DFT results

With transition-state theory on optB88-vdW//r2SCAN+rVV10 (no better than guessing on published processes), we obtain for the initial uptake of dimethylbis(methylcyclopentadienyl)hafnium with no inhibitor on natively oxidised tungsten (modelled by amorphous WO$_{3}$ with 4.1 OH per square nanometre) against amorphous SiO$_{2}$ with 4.1 OH per square nanometre (precursor supplied at 10 Pa) (remark: r2SCAN+rVV10 missed its lab check on sticking probabilities; first steps on ideal surfaces, not a film's selectivity; one patch of a glass that a learned potential made; the slab has a lower form; this approach missed its lab check on selectivity) a log₁₀(r(oxidised W)/r(SiO$_{2}$)), T = 150 °C of 0.0, a log₁₀(r(oxidised W)/r(SiO$_{2}$)), T = 250 °C of 0.1 and a log₁₀(r(oxidised W)/r(SiO$_{2}$)), T = 350 °C of 0.4.